Calculated properties

- Ag1 Sc1 Sn1 [P63mc]: WC mean density of states in a window of roughly ±0.4 eV centred on EF 0.312 states/eV per atom
- B2 Mn6 Si1 [Immm], substitutional Ni impurity at the Mn site (3-fold site), substituted fraction x = 1/24: DFT (PBEsol) (remark: doubtful) ΔE_sub 0.39 eV